{"compound": "KInGe2O6", "space_group": "C2/c", "system": "(001) surface, 5.4 Å film", "method": "r2SCAN+D3(BJ)-ATM", "ionization energy [eV]": 6.22}
{"compound": "CdSbI", "space_group": "P2₁/m, #11", "system": "free-standing 2D crystal, 1 ML", "method": "HISS+SOC", "ionization energy [eV]": 5.77}
{"compound": "antifluorite Mg₂Si (311)", "system": "17.2 Å thick", "method": "DFT (LDA)", "ionization energy [eV]": 3.55}
{"compound": "Sc₂Te₃ (0001)", "space_group": "R-3c, #167", "system": "9.9 Å thick", "method": "HISS+SOC", "ionization energy [eV]": 6.01}
{"compound": "Ra2SrPo3", "space_group": "P-3m1", "system": "(10-10) surface, 17.4 Å film", "method": "DFT-PBEsol", "ionization energy [eV]": 4.25}
{"compound": "Be₂CdSe₃ (010)", "space_group": "Fdd2, #43", "system": "17.4 Å thick", "method": "DFT (r2SCAN)", "ionization energy [eV]": 5.95}
{"compound": "Sb₂AsS₂", "system": "free-standing 2D crystal", "method": "DFT (r2SCAN)", "ionization energy [eV]": 4.70}
{"compound": "CdZn4S4Se", "space_group": "I-4m2", "system": "(100) surface, 3.9 Å film", "method": "r2SCAN+D4", "ionization energy [eV]": 6.06}